Computed values

## Tl2CdSnTe4 (space group I-42m)
r2SCAN+rVV10 results
lowest optical phonon frequency: 25 cm^-1
maximum zone-center phonon frequency with LO-TO splitting: 194 cm^-1
ν(Tl) for oscillation in unison with its own images: 38 cm^-1